Q: What does DFT-HSE06 give for antisite Si on the C sublattice complexed with Si-site Ti (Si(C)–Ti(Si)) in 4H-silicon carbide (P63mc) (4H polytype, charge +3, spin 1/2, on the quasi-cubic site of C and the quasi-cubic site of Si, about Cs symmetry, nucleus: Si with 4 C at 1.88 to 1.91 Å, 5.08 Å from the atom with the most spin, mean of 2 alike) (remark: the ground state is unsure; the isotropic part lacks core polarization)?
A: The principal ²⁹Si hyperfine value (smallest in size) is -10.4 MHz, the principal ²⁹Si hyperfine value (middle in size) is -10.8 MHz and the principal ²⁹Si hyperfine value (largest in size) is -17.7 MHz.

Q: What does DFT-HSE06 give for Al on Si's site next to Te on Si's site in diamond cubic Si (Fd-3m) (charge 0, spin 1/2, about C3v symmetry, nucleus: Si with 4 Si at 2.35 to 2.36 Å, 3.64 Å from the atom with the most spin, mean of 6 alike) (remark: the cell is far too small for this state; the isotropic part lacks core polarization)?
A: The principal ²⁹Si hyperfine value (smallest in size) is -10.1 MHz, the principal ²⁹Si hyperfine value (middle in size) is -10.9 MHz and the principal ²⁹Si hyperfine value (largest in size) is -12.0 MHz.

Q: What does DFT-HSE06 give for Si-site Cd (Cd(Si)) in alpha-quartz silicon dioxide (P3221) (charge +2, spin 2, about C2 symmetry, nucleus: Si with 4 O at 1.60 to 1.63 Å, 3.59 Å from the atom with the most spin, mean of 2 alike) (remark: a lower, rearranged state exists; the ground state is unsure; the isotropic part lacks core polarization)?
A: The principal ²⁹Si hyperfine value (smallest in size) is 0.61 MHz, the principal ²⁹Si hyperfine value (middle in size) is 0.96 MHz and the principal ²⁹Si hyperfine value (largest in size) is 0.98 MHz.

Q: What does DFT-HSE06 give for N-site C complexed with Si-site P (C(N)–P(Si)) in disilicon dinitride oxide (Cmc21) (charge -1, spin 1/2, about C1 symmetry, nucleus: Si with 1 O at 1.63 Å and 3 N at 1.73 to 1.75 Å, 2.99 Å from the atom with the most spin) (remark: this charge is never the stable one; the isotropic part lacks core polarization)?
A: The principal ²⁹Si hyperfine value (smallest in size) is 4.65 MHz, the principal ²⁹Si hyperfine value (middle in size) is 7.56 MHz and the principal ²⁹Si hyperfine value (largest in size) is 8.46 MHz.

Q: What does DFT-HSE06 give for P on Si's site in ZrSiO4 (I41/amd) (charge 0, spin 1/2, about Cs symmetry, nucleus: Si with 4 O at 1.61 to 1.63 Å, 3.67 Å from the atom with the most spin, mean of 2 alike) (remark: this charge is never the stable one; the isotropic part lacks core polarization)?
A: The principal ²⁹Si hyperfine value (smallest in size) is 0.14 MHz, the principal ²⁹Si hyperfine value (middle in size) is 0.90 MHz and the principal ²⁹Si hyperfine value (largest in size) is -1.23 MHz.

Q: What does DFT-HSE06 give for As-site Si complexed with a missing Ga atom (Si(As)–v(Ga)) in zinc-blende gallium(III) arsenide (F-43m) (charge -1, spin 1/2, about Cs symmetry, nucleus: Si with 3 Ga at 2.40 Å, part of the defect, 4.15 Å from the atom with the most spin) (remark: this charge is never the stable one; the isotropic part lacks core polarization)?
A: The principal ²⁹Si hyperfine value (smallest in size) is -0.01 MHz, the principal ²⁹Si hyperfine value (middle in size) is -1.60 MHz and the principal ²⁹Si hyperfine value (largest in size) is -3.07 MHz.

Q: What does DFT-HSE06 give for Mn on Si's site in zinc-blende SiGe (F-43m) (an ordered alloy, charge 0, spin 3/2, about C3v symmetry, nucleus: Si with 4 Ge at 2.40 to 2.41 Å, 3.92 Å from the atom with the most spin, mean of 6 alike) (remark: may be spin-contaminated; sensitive to the k-mesh; the isotropic part lacks core polarization)?
A: The principal ²⁹Si hyperfine value (smallest in size) is -2.35 MHz, the principal ²⁹Si hyperfine value (middle in size) is -4.39 MHz and the principal ²⁹Si hyperfine value (largest in size) is -4.86 MHz.

Q: What does DFT-HSE06 give for a Rh interstitial (Rh(i)) in β-silicon nitride (charge +1, spin 1, about S6 symmetry, nucleus: Si with 4 N at 1.71 to 1.76 Å, 2.81 Å from the atom with the most spin, mean of 6 alike) (remark: the isotropic part lacks core polarization)?
A: The principal ²⁹Si hyperfine value (smallest in size) is -0.43 MHz, the principal ²⁹Si hyperfine value (middle in size) is 1.23 MHz and the principal ²⁹Si hyperfine value (largest in size) is 1.26 MHz.

Q: What does DFT-HSE06 give for C on O's site next to Si on Zr's site in monoclinic ZrO2 (P21/c) (charge -1, spin 1/2, on the O site with 4 Zr at a mean 2.21 Å, about C1 symmetry, nucleus: Si with 3 O at 1.66 to 1.73 Å and 1 C at 1.86 Å, part of the defect, 1.86 Å from the atom with the most spin) (remark: this charge is never the stable one; the isotropic part lacks core polarization)?
A: The principal ²⁹Si hyperfine value (smallest in size) is 42.2 MHz, the principal ²⁹Si hyperfine value (middle in size) is 45.3 MHz and the principal ²⁹Si hyperfine value (largest in size) is 47.5 MHz.

Q: What does DFT-HSE06 give for Ge on La's site next to Si on La's site in hexagonal La2O3 (P-3m1) (charge -1, spin 1/2, about C1 symmetry, nucleus: Si with 4 O at 1.62 to 1.68 Å and 1 La at 3.22 Å, part of the defect, 4.25 Å from the atom with the most spin) (remark: this charge is never the stable one; the isotropic part lacks core polarization)?
A: The principal ²⁹Si hyperfine value (smallest in size) is -5.22 MHz, the principal ²⁹Si hyperfine value (middle in size) is -5.34 MHz and the principal ²⁹Si hyperfine value (largest in size) is -6.22 MHz.